Calculated properties

ZrTa5C5H [Cm], no spin | r²SCAN | volume: 11.3 Å³ per atom
ZnSnAsP [I212121] | HSE06 | magnetic moment: 0.00 μB per atom
Fe2MnGe [Fm-3m] | r²SCAN | bulk modulus: 134 GPa
GaSeCl [Pnnm] | HSE06 | calculated band gap: 3.72 eV
Ca11Al14O32 [C2], point defect Si_{Al} | the study of a defect in HSE06 (with r2SCAN's lattice and size correction) | defect's deepest level by HSE06, from the nearer band edge: 0.19 eV | dopant donor level below the conduction-band bottom, by HSE06: 0.19 eV
ScNi2Si2 [I4/mmm] | r²SCAN | formation energy: -0.81 eV per atom
LiCaIr4Ge4 [P4/mmm] | r²SCAN | formation energy: -0.56 eV per atom
SrGeSe2 [Pmc21] | derived from HSE06, and from the study of doping limits (r2SCAN, against HSE06's band edges) | span between the two doping limits: 1.30 eV
KAg2PS4 [I-42m] | DD-r2SCANH with spin-orbit coupling | excess of the least direct gap over the band gap by DD-r2SCANH: 0.32 eV
TiIrZn [P-3m1] | r²SCAN | formation energy: -0.71 eV per atom
ScMg2Ni [I4/mmm] | r²SCAN | bulk modulus: 58 GPa
Ca3AuSn3 [Imm2] | r²SCAN | density: 5.50 g/cm³ | energy above competing phases: 78 meV/atom | cohesive energy: 3.47 eV/atom | states at Fermi level: 0.40 per eV per atom
Li2Pb2S3 [P-3m1] | r2SCAN+rVV10 | volume: 22.0 Å³ per atom
LiSrN [P42/mmc], point defect O_{N} | the study of a defect (r2SCAN, against HSE06's band edges) | defect's formation energy in mid-gap, under the growth that favours it: -0.08 eV
Zn2VO4 [Imma] | r²SCAN | density: 5.53 g/cm³ | energy above competing phases: 25 meV/atom | cohesive energy: 4.75 eV/atom; vs measured: Zn2VO4 (Fd-3m): density = 5200 kg/m³
Na2CoP2O7 [P-421m] | r2SCAN+U | formation energy: -2.34 eV per atom